First-principles data

[r2SCAN] low-density non-crystalline InGaZnO4 (mass density 5.24 g/cm³), Zn atom (bonded to 4 O; 3.31 Å from the defect) at an O vacancy holding one H (charge +1; as H on metal; the missing O was bonded to 1 Ga and 2 Zn; nearest metals Ga at 1.9 Å, Zn at 2.1 Å, Zn at 2.2 Å, Zn at 3.0 Å and Ga at 3.0 Å) (remark: such values missed their lab check; a learned potential made the glass; includes a lasting rearrangement of the glass): quadrupole coupling C_Q of ⁶⁷Zn = 20.1 MHz, field-gradient asymmetry η = 0.64